Calculated properties

Crystal & Space group & System & Method & Remark & Result \\
\hline
Cl & #12 & - & QSGW & - & calculated VBM–CBM gap 5.94 eV \\
Ca2ScVO6 & P4/mmm & - & MS2 & doubtful: it includes the strain energy of another functional's geometry & E_form -2.96 eV per atom \\
Ag2CuAl4 & #160 & -3% biaxial strain in the (0001) plane & LAK & - & DOS within ~0.2 eV of E_F 0.259 states/eV per atom \\
VPd5 & #65 & -2.4% biaxial strain in the (100) plane & LDA & - & DOS within ~0.2 eV of E_F 0.955 states/eV per atom; spin polarisation in the vicinity of the Fermi level 33.03 %; largest local spin magnetic moment μ_spin 0.633 μ_B \\
PtFe15 & #221 & +1% uniaxial strain along [001], other dimensions held & PBEsol & - & average nearest-neighbor distance ⟨d_NN⟩ 2.430 Å; minimum first-shell distance around Pt 2.515 Å; maximum first-shell Pt–neighbour separation r_max 2.857 Å \\
Zn2InBi2 & #139 & - & HSE06 & without LO-TO splitting & highest optical phonon frequency at Γ 150 cm-1 \\
Zr2Al3 & #43 & -1% biaxial strain in the (001) plane & r2SCAN & - & maximum first-shell Al–neighbour separation r_max 3.430 Å; ε_⊥ (normal to the (001) plane) 0.579 % \\
ordered GeSe0.25Te0.75 & #6 & - & evGW0@r2SCAN & - & calculated minimum vertical band gap 0.421 eV \\
Rb2PdF3Cl & #38 & on the lattice of K2PdF3Cl & r2SCAN & - & bulk modulus B 40 GPa \\
Bi3S3O2 & #139 & at 4 GPa & HSE06+D3 & - & relative change in volume ΔV/V_0 -4.955 % \\
ordered Cd0.625Hg0.375S & #156 & P3m1 order with 25% unlike pairs & HSE06 & - & onset of the high-absorption region (α ≥ 10/μm) 2.750 eV; R(589 nm) 19.38 %; RI at 589 nm 2.522; 589 nm extinction coefficient 0.331; RI at 193 nm 2.250; 193 nm extinction coefficient 1.107 \\
Pt2Au3 & #166 & - & SCAN & - & calculated VBM–CBM gap 0.00 eV \\